Task: estimate the HISS result for O vacancy with added F near the amorphous SiO₂/amorphous InGaZnO₄ interface (0.8 Å into the amorphous InGaZnO4 from interface 1) (remark: one site in one model; shallow levels aren't counted).
Answer: stable charge state across the a-InGaZnO₄ band gap 1 e